{"compound": "ScCu3Se3", "space_group": "R-3", "system": "-1.5% biaxial strain in the (0001) plane", "method": "r²SCAN", "strain normal to the (0001) plane [%]": 0.977}
{"compound": "Al2In2N3Sb", "space_group": "P3m1", "system": "-3% biaxial strain in the (0001) plane", "method": "r2SCAN+D3(BJ)", "strain normal to the (0001) plane [%]": 0.838}